Computed values

HSE06 run on ZrSi2C3 (Imm2, No. 44), lattice parameters set to TiSi2C3 values finished: calculated band gap = 1.0 eV
DD-RSH-CAM run on Zn3In2Se6 (R3, No. 146) finished: calculated band gap = 2.0 eV
r2SCAN run on Zr4ZnC2Sb (P-6m2), on the lattice of Zr4SnC2Sb finished: calculated band gap = 0.0 eV
r2SCAN+rVV10 run on InGa3Al2P6 (Pmm2, No. 25) finished: calculated band gap = 1.6 eV